Ag2CuSi in P4/mmm, tetragonal was studied in MACE-MPA-0 (machine-learned potential), where its enthalpy of formation equals 0.23 eV/atom. WTe2 in P-6m2 was studied in DFT (LDA) (remark: doubtful: it includes the strain energy of another functional's geometry), where its enthalpy of formation equals 0.03 eV/atom. As measured, WTe2 (Pmn21) has a formation enthalpy of -38 kJ/mol (single crystal, 298.15 K, fluorine combustion calorimetry).